DFT results

Q: What does RPBE give for diffusion of the interstitial C along the (101) twin boundary in MnP-type NiSi (remark: not checked against measurements; some host atoms leave their sites in the lowest form)?
A: The E$_{seg}$ relative to the same defect in bulk NiSi (negative = bound) is -1.26 eV.